Calculated properties

According to DFT-PBEsol, N-site As (AsN) in w-indium nitride (zero net charge) has an As–In interatomic distance (3 closest In neighbours) of 2.47 Å and an As–In distance (4th nearest In atom) of 2.49 Å.